compound & symmetry & case & observed & functional & remark & theoretical E_gap [eV] \\
\hline
AuSi3Sr & I4mm & (100) face, thickness t = 8.8 Å & bulk AuSi3Sr (BaNiSn3 type, I4mm): band gap = 0 eV (a metal, no gap) & r2SCAN+D3(BJ) & - & 0.00 \\
GeSb2SeTe3 & R3m & - & - & HSE06 hybrid DFT & doubtful: the k-points may have missed a band edge, or a crossing of bands & 0.32 \\